Computed values

BiPFe2O6 in R3m (no spin) was studied in r²SCAN (remark: doubtful: it includes the strain energy of another functional's geometry), where its energy relative to the ferromagnetic start equals 1060 meV per Fe atom.
Within PBE+D3(BJ), GaAs in Fm-3m (on the lattice of InAs) is found to have a density of states within about 0.2 eV of the Fermi level of 0.690 states/eV per atom and a mean Fermi velocity of 8.509 10⁵ m/s.
Within PET-OMat-S (machine-learned potential), In4AlP3Sb2 in R3m, no. 160 is found to have a lowest optical phonon at the zone centre (negative if imaginary) of 26.95 cm⁻¹.
Within LDA, BaBiO2Cl in Cmcm, no. 63 is found to have a volume of 20.4 Å³/atom.
Within PET-MAD-S 1.6 (machine-learned potential), Pt2SeTe3 in Pm, no. 6 is found to have a volume of 25.5 Å³/atom.
Co3Pt2 in C2/m, no. 12 was studied in GGA-PBEsol, where its calculated band gap equals 0.00 eV.
Within GGA-PBE, WZ indium arsenide is found to have a lowest optical phonon at the zone centre (negative if imaginary) of 39.54 cm⁻¹.
Within r²SCAN, Co3Sn3Si in Cm, no. 8 is found to have a density of states within about 0.2 eV of the Fermi level of 0.533 states/eV per atom.